Q: What does r2SCAN meta-GGA give for the (103) facet of tetragonal Zr2O2Te [I4/mmm, #139]?
A: The specific surface energy is 1.04 J m-2.

Q: What does r2SCAN+rVV10 give for the (0001) surface of CoBi3 [R32]?
A: The specific surface energy is 0.29 J m-2.